Calculated properties

tetragonal CoAl2 (I4/mmm, tetragonal) by r2SCAN → reflectivity for light of wavelength 450 nm 52 %, reflectivity for light of wavelength 550 nm 53 %, reflectivity for light of wavelength 633 nm 50 %, reflectivity for light of wavelength 650 nm 49 %
orthorhombic C8H6BrNS (P212121, orthorhombic) by r²SCAN+rVV10 → modulus of the sulfur nuclear quadrupole coupling e²Qq/h 27.7 MHz, highest NQR transition frequency for S 14.8 MHz, bromine electric field gradient (Vzz) 76.1 ×10²¹ V/m², bromine electric field gradient (EFG) asymmetry parameter 0.08, modulus of the bromine nuclear quadrupole coupling e²Qq/h 568 MHz, highest NQR transition frequency for Br 284 MHz